{"formula": "amorphous In-Zn-O with In:Zn = 2:1", "case": "O atom (bonded to 3 In and 1 Zn at 2.00 to 2.55 Å), undefected host, quenched structure no. 7", "xc": "LAK on r²SCAN geometries", "remark": "such values missed their lab check; a learned potential made the glass", "quadrupole coupling C_Q of ¹⁷O [MHz]": 2.68}
{"formula": "amorphous In2O3 (a-In2O3)", "case": "O atom (bonded to 3 In; 2.75 Å from the defect) at an O vacancy with one H 3.3 Å away (charge -1; as H on metal; the missing O was bonded to 3 In; the metals nearest to the vacant site are In at 1.4 Å, In at 1.9 Å, In at 2.3 Å, In at 3.1 Å and In at 3.8 Å)", "xc": "r2SCAN meta-GGA", "remark": "such values missed their lab check; a learned potential made the glass; metals trap two of the electrons, and in HSE06 such forms are almost never as stable as charge +1", "quadrupole coupling C_Q of ¹⁷O [MHz]": 4.27, "field-gradient asymmetry η": 0.37}
{"formula": "amorphous Ga-Zn-O with Ga:Zn = 5:1", "case": "O atom (bonded to 2 Ga and 1 Zn; 2.85 Å from the defect) at an O vacancy holding two H (charge +2; as one H on metal and a hydroxyl; the missing O was bonded to 3 Ga; nearest metals Ga at 1.6 Å, Ga at 2.6 Å, Ga at 3.0 Å, Ga at 3.3 Å and Ga at 3.3 Å)", "xc": "HSE06 on r²SCAN geometries", "remark": "such values missed their lab check; a learned potential made the glass", "quadrupole coupling C_Q of ¹⁷O [MHz]": -5.89}
{"formula": "amorphous In-Zn-O with In:Zn = 1:1", "case": "O atom (bonded to 3 In at 2.01 to 2.10 Å), undefected host, quenched structure no. 7", "xc": "r²SCAN with semicore states", "remark": "such values missed their lab check; a learned potential made the glass", "quadrupole coupling C_Q of ¹⁷O [MHz]": 5.78}
{"formula": "amorphous In-Ga-O with In:Ga = 3:1", "case": "O atom (bonded to 2 In and 1 Ga; 3.74 Å from the defect) at an O vacancy holding one H (charge -1; as H on metal; the missing O was bonded to 3 In and 1 Ga; nearest metals In at 1.9 Å, In at 2.0 Å, Ga at 2.1 Å, In at 2.7 Å and Ga at 3.7 Å)", "xc": "r2SCAN meta-GGA", "remark": "such values missed their lab check; a learned potential made the glass; it may ionize in a larger cell; metals trap two of the electrons, and in HSE06 such forms are almost never as stable as charge +1; the sign means little, as η is near 1", "quadrupole coupling C_Q of ¹⁷O [MHz]": -3.44, "field-gradient asymmetry η": 0.99}
{"formula": "amorphous Ga-Zn-O with Ga:Zn = 1:1", "case": "O atom (bonded to 1 Ga and 2 Zn; 2.62 Å from the defect) at interstitial H (charge -1; as H on metal; nearest metals Zn at 1.7 Å, Zn at 1.7 Å, Zn at 2.8 Å, Zn at 3.1 Å and Ga at 3.2 Å)", "xc": "LAK on r²SCAN geometries", "remark": "such values missed their lab check; a learned potential made the glass; usually not the lowest form at this charge; the sign means little, as η is near 1", "quadrupole coupling C_Q of ¹⁷O [MHz]": 4.27}
{"formula": "amorphous Ga-Zn oxide (Ga:Zn = 1:2)", "case": "O atom (bonded to 2 Ga and 1 Zn at 1.82 to 1.95 Å), defect-free, quenched sample 6", "xc": "LAK on r²SCAN geometries", "remark": "such values missed their lab check; a learned potential made the glass", "quadrupole coupling C_Q of ¹⁷O [MHz]": 4.48}
{"formula": "In-Ga-Zn oxide (amorphous, 5:1:3 metal atomic ratio)", "case": "O atom (bonded to 4 In; 2.70 Å from the defect) (the higher in coupling of 2 such) at an O vacancy holding one H (charge -1; as H on metal; the missing O was bonded to 4 In; nearest metals In at 1.8 Å, In at 1.9 Å, In at 2.1 Å, In at 2.8 Å and Ga at 3.7 Å)", "xc": "LAK on r²SCAN geometries", "remark": "such values missed their lab check; a learned potential made the glass; it may ionize in a larger cell; metals trap two of the electrons, and in HSE06 such forms are almost never as stable as charge +1", "quadrupole coupling C_Q of ¹⁷O [MHz]": -2.26}
{"formula": "amorphous In-Ga-O with In:Ga = 1:2", "case": "O atom (bonded to 3 Ga; to 1 In and 3 Ga without the defect; 2.37 Å from the defect) at an O vacancy holding two H (charge +2; as one H on metal and a hydroxyl; the missing O was bonded to 3 Ga; nearest metals Ga at 2.0 Å, Ga at 2.1 Å, Ga at 2.3 Å, Ga at 2.8 Å and Ga at 3.1 Å)", "xc": "HSE06 on r²SCAN geometries", "remark": "such values missed their lab check; a learned potential made the glass", "quadrupole coupling C_Q of ¹⁷O [MHz]": 5.21}
{"formula": "amorphous Ga2O3 (a-Ga2O3)", "case": "O atom (bonded to 3 Ga; 3.43 Å from the defect) at interstitial H (charge -1; as a hydroxyl; nearest metals Ga at 2.4 Å, Ga at 2.4 Å, Ga at 2.9 Å, Ga at 3.3 Å and Ga at 3.4 Å)", "xc": "LAK on r²SCAN geometries", "remark": "such values missed their lab check; a learned potential made the glass; metals trap two of the electrons; includes a lasting rearrangement of the glass", "quadrupole coupling C_Q of ¹⁷O [MHz]": 5.15}
{"formula": "amorphous Ga-Zn-O with Ga:Zn = 2:1", "case": "O atom (bonded to 3 Ga at 1.84 to 1.89 Å) (the lower in coupling of 2 such), undefected host, quenched structure no. 3", "xc": "LAK on r²SCAN geometries", "remark": "such values missed their lab check; a learned potential made the glass", "quadrupole coupling C_Q of ¹⁷O [MHz]": 5.11}
{"formula": "amorphous In-Zn oxide (In:Zn = 5:1)", "case": "O atom (bonded to 3 In and 1 Zn at 1.99 to 2.37 Å) (the lower in coupling of 2 such), defect-free, quenched sample 6", "xc": "LAK on r²SCAN geometries", "remark": "such values missed their lab check; a learned potential made the glass", "quadrupole coupling C_Q of ¹⁷O [MHz]": -2.44}
{"formula": "In-Ga-Zn oxide (amorphous, 4:2:3 metal atomic ratio)", "case": "O atom (bonded to 1 In, 1 Ga and 1 Zn; 3.18 Å from the defect) at an O vacancy (charge 0; the missing O was bonded to 1 In, 1 Ga and 1 Zn; nearest metals Ga at 1.7 Å, Zn at 1.9 Å, In at 2.4 Å, Zn at 3.0 Å and Zn at 3.5 Å)", "xc": "LAK on r²SCAN geometries", "remark": "such values missed their lab check; a learned potential made the glass", "quadrupole coupling C_Q of ¹⁷O [MHz]": 4.52}
{"formula": "amorphous In-Zn-O with In:Zn = 1:2", "case": "O atom (bonded to 2 In and 2 Zn; 3.29 Å from the defect) at an O vacancy holding one H (charge +1; as H on metal; the missing O was bonded to 2 In and 2 Zn; nearest metals Zn at 1.9 Å, In at 2.1 Å, In at 2.2 Å, Zn at 2.7 Å and Zn at 3.4 Å)", "xc": "r2SCAN meta-GGA", "remark": "such values missed their lab check; a learned potential made the glass; includes a lasting rearrangement of the glass", "quadrupole coupling C_Q of ¹⁷O [MHz]": 2.28, "field-gradient asymmetry η": 0.69}
{"formula": "amorphous In-Ga-Zn oxide (In:Ga:Zn = 3:2:1)", "case": "O atom (bonded to 2 In, 1 Ga and 1 Zn at 1.87 to 2.20 Å), defect-free, quenched sample 8", "xc": "LAK on r²SCAN geometries", "remark": "such values missed their lab check; a learned potential made the glass", "quadrupole coupling C_Q of ¹⁷O [MHz]": -2.57}
{"formula": "In-Ga-Zn oxide (amorphous, 1:4:1 metal atomic ratio)", "case": "O atom (bonded to 2 Ga and 1 Zn; 2.02 Å from the defect) at an O vacancy (charge 0; the missing O was bonded to 1 In, 1 Ga and 1 Zn; nearest metals Ga at 1.5 Å, In at 1.8 Å, Zn at 2.5 Å, Ga at 3.3 Å and Ga at 3.5 Å)", "xc": "HSE06 on r²SCAN geometries", "remark": "such values missed their lab check; a learned potential made the glass", "quadrupole coupling C_Q of ¹⁷O [MHz]": 5.88}
{"formula": "amorphous Ga-Zn-O with Ga:Zn = 1:5", "case": "O atom (bonded to 1 Ga and 3 Zn; 3.25 Å from the defect) at interstitial H (charge +1; as a hydroxyl; nearest metals Ga at 2.4 Å, Zn at 2.4 Å, Zn at 2.5 Å, Ga at 2.6 Å and Zn at 2.7 Å)", "xc": "LAK on r²SCAN geometries", "remark": "such values missed their lab check; a learned potential made the glass", "quadrupole coupling C_Q of ¹⁷O [MHz]": -2.74}
{"formula": "In-Ga-Zn oxide (amorphous, 1:1:2 metal atomic ratio)", "case": "O atom (bonded to 2 In and 2 Zn; 2.66 Å from the defect) at an O vacancy with one H 2.1 Å away (charge -1; as H on metal; the missing O was bonded to 1 Ga and 3 Zn; the metals nearest to the vacant site are Ga at 1.5 Å, Zn at 1.7 Å, Zn at 1.8 Å, Zn at 2.0 Å and Zn at 3.3 Å)", "xc": "HSE06 on r²SCAN geometries", "remark": "such values missed their lab check; a learned potential made the glass; it may ionize in a larger cell; metals trap two of the electrons, and in HSE06 such forms are almost never as stable as charge +1", "quadrupole coupling C_Q of ¹⁷O [MHz]": 1.67}
{"formula": "In-Ga-Zn oxide (amorphous, 1:3:6 metal atomic ratio)", "case": "O atom (bonded to 1 In and 3 Zn at 1.98 to 2.14 Å), undefected host, quenched structure no. 5", "xc": "LAK on r²SCAN geometries", "remark": "such values missed their lab check; a learned potential made the glass", "quadrupole coupling C_Q of ¹⁷O [MHz]": -3.40}
{"formula": "amorphous In-Zn-O with In:Zn = 1:5", "case": "O atom (bonded to 1 In and 3 Zn; 3.00 Å from the defect) at an O vacancy holding one H (charge -1; as H on metal; the missing O was bonded to 1 In and 3 Zn; nearest metals Zn at 1.9 Å, Zn at 2.0 Å, Zn at 2.1 Å, In at 2.6 Å and Zn at 3.1 Å)", "xc": "LAK on r²SCAN geometries", "remark": "such values missed their lab check; a learned potential made the glass; metals trap two of the electrons, and in HSE06 such forms are almost never as stable as charge +1", "quadrupole coupling C_Q of ¹⁷O [MHz]": 2.26}
{"formula": "In-Ga-Zn oxide (amorphous, 5:1:6 metal atomic ratio)", "case": "O atom (bonded to 1 In and 3 Zn; 3.02 Å from the defect) at two interstitial H from a split H2 (charge 0; as one H on metal and a hydroxyl; the metals nearest to either H are Zn at 1.7 Å, Zn at 1.8 Å, In at 2.7 Å, Zn at 2.7 Å and Zn at 2.7 Å)", "xc": "HSE06 on r²SCAN geometries", "remark": "such values missed their lab check; a learned potential made the glass", "quadrupole coupling C_Q of ¹⁷O [MHz]": 1.45}
{"formula": "amorphous In-Ga oxide (In:Ga = 1:1)", "case": "O atom (bonded to 2 In and 1 Ga; 3.33 Å from the defect) at an O vacancy holding one H (charge +1; as H on metal; the missing O was bonded to 1 In and 2 Ga; nearest metals Ga at 1.6 Å, In at 2.1 Å, Ga at 2.1 Å, In at 3.5 Å and Ga at 3.7 Å)", "xc": "r2SCAN meta-GGA", "remark": "such values missed their lab check; a learned potential made the glass", "quadrupole coupling C_Q of ¹⁷O [MHz]": 3.84, "field-gradient asymmetry η": 0.73}
{"formula": "In-Ga-Zn oxide (amorphous, 1:2:1 metal atomic ratio)", "case": "O atom (bonded to 1 In and 2 Ga; 3.16 Å from the defect) at interstitial H (charge -1; as a hydroxyl; nearest metals Zn at 2.3 Å, Zn at 2.4 Å, Ga at 2.6 Å, Zn at 2.8 Å and Ga at 3.1 Å)", "xc": "LAK on r²SCAN geometries", "remark": "such values missed their lab check; a learned potential made the glass; metals trap two of the electrons, and in HSE06 such forms are almost never as stable as charge +1", "quadrupole coupling C_Q of ¹⁷O [MHz]": 4.16}
{"formula": "In-Ga-Zn oxide (amorphous, 2:1:1 metal atomic ratio)", "case": "O atom (bonded to 2 In and 2 Zn at 1.94 to 2.23 Å), undefected host, quenched structure no. 8", "xc": "LAK on r²SCAN geometries", "remark": "such values missed their lab check; a learned potential made the glass", "quadrupole coupling C_Q of ¹⁷O [MHz]": 2.11}
{"formula": "a-InGaZnO4 obtained at a quenching rate of 3 K ps⁻¹", "case": "O atom (bonded to 2 Ga and 2 Zn at 1.88 to 2.17 Å), undefected host, quenched structure no. 6", "xc": "r²SCAN with semicore states", "remark": "such values missed their lab check; a learned potential made the glass", "quadrupole coupling C_Q of ¹⁷O [MHz]": 3.37}
{"formula": "amorphous In-Ga-O with In:Ga = 1:5", "case": "O atom (bonded to 3 Ga; 3.10 Å from the defect) at an O vacancy holding one H (charge -1; as H on metal; the missing O was bonded to 3 Ga; nearest metals Ga at 1.6 Å, Ga at 1.8 Å, Ga at 2.5 Å, Ga at 3.4 Å and Ga at 3.6 Å)", "xc": "LAK on r²SCAN geometries", "remark": "such values missed their lab check; a learned potential made the glass; metals trap two of the electrons, and in HSE06 such forms are almost never as stable as charge +1", "quadrupole coupling C_Q of ¹⁷O [MHz]": 5.72}
{"formula": "In-Ga-Zn oxide (amorphous, 2:1:3 metal atomic ratio)", "case": "O atom (bonded to 2 In and 1 Ga; 2.60 Å from the defect) at an O vacancy holding two H (charge +2; as one H on metal and a hydroxyl; the missing O was bonded to 3 In and 1 Zn; nearest metals In at 2.0 Å, Zn at 2.3 Å, In at 2.4 Å, In at 2.8 Å and Zn at 2.8 Å)", "xc": "HSE06 on r²SCAN geometries", "remark": "such values missed their lab check; a learned potential made the glass", "quadrupole coupling C_Q of ¹⁷O [MHz]": 4.61}
{"formula": "amorphous In-Ga-Zn oxide (In:Ga:Zn = 2:3:1)", "case": "O atom (bonded to 2 Ga and 2 Zn; 3.15 Å from the defect) at interstitial H (charge -1; as a hydroxyl; nearest metals In at 2.6 Å, Ga at 2.6 Å, In at 2.7 Å, Ga at 2.8 Å and In at 2.8 Å)", "xc": "r2SCAN meta-GGA", "remark": "such values missed their lab check; a learned potential made the glass; metals trap two of the electrons, and in HSE06 such forms are almost never as stable as charge +1; includes a lasting rearrangement of the glass", "quadrupole coupling C_Q of ¹⁷O [MHz]": 3.35, "field-gradient asymmetry η": 0.55}
{"formula": "amorphous In-Ga-Zn oxide (In:Ga:Zn = 3:1:2)", "case": "O atom (bonded to 2 In and 1 Ga; to 3 In and 1 Ga without the defect; 2.49 Å from the defect) at an O vacancy with one H 2.8 Å away (charge -1; as H on metal; the missing O was bonded to 1 In, 1 Ga and 2 Zn; the metals nearest to the vacant site are Ga at 1.5 Å, In at 1.8 Å, Zn at 2.7 Å, Zn at 2.9 Å and Zn at 3.0 Å)", "xc": "LAK on r²SCAN geometries", "remark": "such values missed their lab check; a learned potential made the glass; it may ionize in a larger cell; metals trap two of the electrons, and in HSE06 such forms are almost never as stable as charge +1", "quadrupole coupling C_Q of ¹⁷O [MHz]": -3.18}
{"formula": "amorphous In-Ga-O with In:Ga = 2:1", "case": "O atom (bonded to 2 In and 2 Ga; 2.52 Å from the defect) at an O vacancy holding two H (charge 0; as two H on metals; the missing O was bonded to 2 In and 2 Ga; nearest metals In at 1.9 Å, Ga at 2.1 Å, In at 2.1 Å, Ga at 2.9 Å and Ga at 3.4 Å)", "xc": "r2SCAN meta-GGA", "remark": "such values missed their lab check; a learned potential made the glass; includes a lasting rearrangement of the glass", "quadrupole coupling C_Q of ¹⁷O [MHz]": 0.76, "field-gradient asymmetry η": 0.49}